Computed values

## PtSSe (space group C2/m), ultrathin sheet, 1 layer
HSE06+D3 results
ionization energy: 6.41 eV